crystal & space group & system & theory & formation energy [eV per atom] \\
\hline
triclinic Ni2ZrO5 & P1, No. 1 & - & r2SCAN+U & -1.89 \\
monoclinic Nb2MoTe4 & P2_1/m, No. 11 & - & r2SCAN+rVV10 & -0.41 \\
Mg6Mo2O9 & P-31m & - & DFT-HSE06 & -2.44 \\
trigonal TaSiO4 & P3, No. 143 & - & DFT-r2SCAN & -2.91 \\
orthorhombic Co2Ni4N & Cmmm, No. 65 & - & DFT-r2SCAN & 0.09 \\
Cu2Zn2O3 & Amm2 & no spin & r2SCAN+U & -1.06 \\
AcSbS3 & P212121 & - & r2SCAN+rVV10 & -1.43 \\
monoclinic Ca3NbO5 & C2/m, No. 12 & - & DFT-HSE06 & -2.92 \\
orthorhombic SrNb2O5 & Cmmm, No. 65 & - & r2SCAN+rVV10 & -3.06 \\
monoclinic Fe2TaAl & Cm, No. 8 & - & DFT-r2SCAN & -0.20 \\
monoclinic HfNb5C4 & C2/m, No. 12 & - & DFT-r2SCAN & -0.65 \\
tetragonal YCuAlP & P-4m2, No. 115 & - & r2SCAN+rVV10 & -1.02 \\
monoclinic NbFeNiAs & P2_1, No. 4 & - & r2SCAN+rVV10 & -0.28 \\
monoclinic CuZr2O5 & C2, No. 5 & - & DFT-r2SCAN & -2.94 \\
monoclinic ordered Rb0.5Li0.5O & C2/m, No. 12 & - & DFT-r2SCAN & -1.36 \\
orthorhombic MnRuSb2 & Pnnm, No. 58 & - & r2SCAN+rVV10 & -0.20 \\
InGa2AlO6 & Pmma & - & DFT-r2SCAN & -2.27 \\
monoclinic Sr3YScAs4 & P2_1/m, No. 11 & - & DFT-r2SCAN & -1.43 \\
monoclinic CaTiP2O6 & P2_1, No. 4 & - & r2SCAN+U & -2.79 \\
monoclinic Mo3CoP4 & Pm, No. 6 & - & r2SCAN+rVV10 & -0.53 \\
cubic HfMoMn4 & F-43m, No. 216 & - & DFT-r2SCAN & -0.01 \\
monoclinic ordered CoIn0.5Al0.5O3 & P2_1/c, No. 14 & - & r2SCAN+U & -1.89 \\
Sc3VO6 & R-3 & - & DFT-HSE06 & -3.50 \\
tetragonal YNbCo & P4/nmm, No. 129 & - & DFT-r2SCAN & -0.05 \\
tetragonal BaMgCo2N2 & P4_2/mcm, No. 132 & - & DFT-r2SCAN & -0.32 \\
hexagonal Sc2Sn & P-62m, No. 189 & - & DFT-r2SCAN & -0.64 \\
rhombohedral Mg5Mn3O8 & R-3m, No. 166 & - & r2SCAN+U & -2.62 \\
LiFeSi2O6 & I-42d & - & r2SCAN+U & -2.59 \\
orthorhombic AgZrNSe & Pmmn, No. 59 & - & DFT-r2SCAN & -1.18 \\
Y3Rh2Ge & P21/m & - & DFT-r2SCAN & -0.88 \\
trigonal Cu5V2O10 & P-3m1, No. 164 & - & r2SCAN+U & -1.41 \\
monoclinic Ti2Au5As2 & C2/m, No. 12 & - & r2SCAN+rVV10 & -0.20 \\